DFT results

When a (110) slab of Mn₂SiO₄ olivine (terminated by 2 O, with SiO beneath, from the bulk band edges) is calculated with HSE06, the electron affinity is 3.24 eV.